{"formula": "otherwise clean Si(001)-(2×1) with a Ge top layer", "case": "reaction SiH2CH3* → SiH(CH3)* + H* (decomposition of an adsorbed fragment; the group's H moves to a surface Ge atom that is three or more bonds from its site, and its Si atom bonds to a surface Ge atom that is two bonds from its site) at the two atoms of one dimer (Ge-SiH2CH3 and Ge-H), in-plane supercell area 2.36 nm²", "xc": "transition-state theory on HSE06-D3(BJ)//r2SCAN+rVV10", "remark": "r2SCAN+rVV10 missed its lab check on barriers; a state with two lone dangling bonds may have a lower, spin-polarized form; the saddle may be that of another motion", "log10 of the rate coefficient for crossing the barrier, in s⁻¹, at 400 °C": 1.2, "log10 of the rate coefficient for crossing the barrier, in s⁻¹, at 600 °C": 3.9, "log10 of the rate coefficient for crossing the barrier, in s⁻¹, at 800 °C": 5.5, "log10 of the rate coefficient for crossing the barrier, in s⁻¹, at 1000 °C": 6.6}
{"formula": "the aqueous reaction H3PO4 + Zr(OH)3(NHZr(OH)3) → Zr(OH)3(OP(O)(OH)2) + Zr(OH)3(NH2)", "case": "undissociated molecules at 1 mol/L in pure water, no explicit solvent", "xc": "PBE0-D3(BJ)/SMD//B3LYP-D4", "remark": "checked against only a few measurements", "reaction free energy at 25 °C [kJ mol⁻¹]": -95.8}
{"formula": "amorphous InGaZnO4 of low density (5.24 g/cm³)", "case": "defect-free, quenched sample 5", "xc": "HSE06 ΔSCF on r2SCAN geometries", "remark": "such values missed their lab check; a learned potential made the glass", "avg. O 1s − In 3d BE separation shift (sample minus In2O3 crystal) [eV]": -0.02, "change in the mean core-level separation E_b(O 1s) − E_b(Ga 2p) compared with the β-Ga2O3 crystal [eV]": -0.31, "avg. O 1s − Zn 2p BE separation shift (sample minus ZnO crystal) [eV]": -0.35}
{"formula": "amorphous 1:3:2 indium-gallium-zinc oxide", "case": "in the absence of defects", "xc": "r2SCAN ΔSCF", "remark": "such values missed their lab check; a learned potential made the glass", "change in the mean binding-energy difference O 1s less In 3d (relative to crystalline In2O3, highest of 6 quenched samples) [eV]": 0.42, "spread (1 SD) of the change in the mean O 1s − In 3d core-level binding energy separation among 6 quenched structures [eV]": 0.12, "change in the mean binding-energy difference O 1s less Zn 2p (relative to crystalline ZnO, mean over 6 quenched samples) [eV]": -0.24, "change in the mean binding-energy difference O 1s less Zn 2p (relative to crystalline ZnO, lowest of 6 quenched samples) [eV]": -0.33, "change in the mean binding-energy difference O 1s less Zn 2p (relative to crystalline ZnO, highest of 6 quenched samples) [eV]": -0.14, "spread (1 SD) of the change in the mean O 1s − Zn 2p core-level binding energy separation among 6 quenched structures [eV]": 0.08}
{"formula": "an extra La atom in amorphous ZrO2", "case": "charge +3, mean over cells", "xc": "HSE06 on r2SCAN geometries", "remark": "not checked against measurements; a learned potential made the glass; a lower path may be missing; a saddle is unconfirmed", "migration energy barrier to a distance of 10 Å, referenced to the lowest site [eV]": 6.91}
{"formula": "Si2N2O", "sg": "Cmc21", "case": "N on O's site next to interstitial H, charge 0", "xc": "r²SCAN", "Si Bader charge averaged over 2 atoms located 3.5 Å from the center of the defect [e]": 3.13, "N Bader charge averaged over 2 atoms located 3.6 Å from the center of the defect [e]": -2.31, "Si Bader charge averaged over 2 atoms located 3.8 Å from the center of the defect [e]": 3.13}
{"formula": "amorphous In-Ga oxide (In:Ga = 3:1)", "case": "O atom (bonded to 3 In and 1 Ga; 3.70 Å from the defect) at an O vacancy (charge 0; the missing O was bonded to 4 In; nearest metals In at 1.8 Å, In at 2.2 Å, In at 2.3 Å, In at 2.4 Å and Ga at 3.6 Å)", "xc": "r²SCAN", "remark": "such values missed their lab check; a learned potential made the glass", "nuclear quadrupole coupling constant C_Q of ¹⁷O [MHz]": 2.66, "quadrupolar asymmetry parameter η_Q": 0.49}
{"formula": "wurtzite AlN(0001) capacitor with short-circuited Pt(111) electrodes", "case": "single-domain slab with 8 cation planes, fcc platinum strained to fit it, atomically abrupt interfaces, plane 1 at the tail end of the polarization vector", "xc": "r2SCAN+rVV10", "remark": "not checked against measurements; an electrode reconstructed", "average cation charge from Bader analysis in cation layer 1 [e]": 2.40, "average cation charge from Bader analysis in cation layer 2 [e]": 2.40, "average cation charge from Bader analysis in cation layer 3 [e]": 2.40, "average cation charge from Bader analysis in cation layer 4 [e]": 2.40, "average cation charge from Bader analysis in cation layer 5 [e]": 2.40, "average cation charge from Bader analysis in cation layer 6 [e]": 2.40}
{"formula": "the first transition state in the aqueous oxidation of the Si-Si bond of SiH3-SiH3 (a cluster model of silicon) by HO2⁻", "case": "3 further explicit waters, etchant at 1 mol/L, multistep oxidation; at this point: Si-O forms", "xc": "ωB97M-V/SMD//B3LYP-D4", "WBI of the Si–Si bond to the leaving group": 0.99, "q_IAO(central Si) [e]": 0.37, "leaving Si atom charge (IAO) [e]": 0.45}
{"formula": "gas-phase dissociative electron attachment e⁻ + Ge(SMe)4 → Ge(SMe)3⁻ + SMe", "xc": "ωB97M-V//ωB97X-D3(BJ)", "remark": "not checked against measurements", "0 K thermochemical threshold energy [eV]": 0.42}
{"formula": "an isolated pair of neutral Rb and Ta atoms", "case": "lowest electronic state found, relative to the separate atoms", "xc": "scalar-relativistic r2SCAN", "remark": "not checked against measurements; lacks spin-orbit coupling, which matters here", "E_int at R = 1.1 Å [eV]": 145.1, "E_int at R = 1.2 Å [eV]": 95.98, "E_int at R = 1.3 Å [eV]": 64.27, "E_int at R = 1.4 Å [eV]": 42.99, "E_int at R = 1.5 Å [eV]": 28.85, "E_int at R = 1.6 Å [eV]": 19.36}
{"formula": "a-GaZnO (Ga:Zn = 5:1)", "case": "O atom (bonded to 2 Ga and 1 Zn at 1.83 to 1.99 Å) (the lower in coupling of 2 such), pristine, quenched model 2", "xc": "HSE06 on r2SCAN geometries", "remark": "such values missed their lab check; a learned potential made the glass", "nuclear quadrupole coupling constant C_Q of ¹⁷O [MHz]": 4.44}
{"formula": "isolated system of one neutral carbon atom and one neutral gold atom", "case": "lowest state found, classical two-body scattering using the repulsive portion of V(R), COM collision energy", "xc": "scalar-relativistic ωB97M-V", "remark": "not checked against measurements", "diffusion cross-section Q⁽¹⁾ at E = 100 eV [Å²]": 2.69, "diffusion cross-section Q⁽¹⁾ at E = 300 eV [Å²]": 1.65, "diffusion cross-section Q⁽¹⁾ at E = 1000 eV [Å²]": 0.840, "diffusion cross-section Q⁽¹⁾ at E = 3000 eV [Å²]": 0.391}
{"formula": "cubic SiC (3C, F-43m) with 3.12% of the carbon atoms replaced by aluminum (1.5×10²¹ cm⁻³)", "case": "periodic neutral impurities, r2SCAN lattice of the undoped host, spin-orbit coupling neglected", "xc": "LAK on r2SCAN geometries", "remark": "not checked against measurements; the valence band edge is ill-defined", "calculated mean energy of the second-lowest minority-spin impurity band in the gap (above the valence band edge) [eV]": 1.39, "calculated bottom of the second-lowest minority-spin impurity band in the gap (above the valence band edge) [eV]": 1.29, "calculated top of the second-lowest minority-spin impurity band in the gap (above the valence band edge) [eV]": 1.56, "filling of the second-lowest minority-spin impurity band in the gap [%]": 52, "share on Al of the second-lowest minority-spin impurity band in the gap [%]": 20, "site-projected weight on the neighbors of Al (second in-gap impurity band from the bottom, minority spin) [%]": 31}
{"formula": "gas-phase reaction Zn(iPr)2 + NH3 → Zn(iPr)(NH2) + C3H8", "xc": "ωB97M(2)//PBE0-D3(BJ)", "remark": "not checked against measurements", "reaction enthalpy at 298 K [kJ mol⁻¹]": -57.5}
{"formula": "aqueous cleavage of the Si-N bond of Si(NH2)2(OH)-NHSiH3 (a cluster model of silicon nitride) by H2O2 (keeping its O-O bond)", "case": "1 M etchant, 3 more waters treated explicitly, associative channel", "xc": "ωB97M-V/SMD//B3LYP-D4", "remark": "this method missed its lab check", "electronic energy of the reactant complex relative to the isolated reactants [kJ mol⁻¹]": -49.7, "ΔE‡_el (separated reactants → TS1, Si-O bond formation) [kJ mol⁻¹]": 4.7, "first-intermediate (adduct) electronic energy relative to the free reactants [kJ mol⁻¹]": -82.7, "relative electronic energy of TS2 (H transfer, separated reactants as zero) [kJ mol⁻¹]": -32.4, "E_el(INT2, adduct) − E_el(separated reactants) [kJ mol⁻¹]": -39.9, "electronic energy of the third saddle point (H transfer) relative to the separated-reactant limit [kJ mol⁻¹]": -20.3}